First-principles data

orthorhombic Si1 Y8 (space group Cmcm, orthorhombic); r2SCAN meta-GGA; V/N 31.5 Å³ per atom
Al2Zr3P8O24F10 (space group P-1); r2SCAN+rVV10; V/N 13.1 Å³ per atom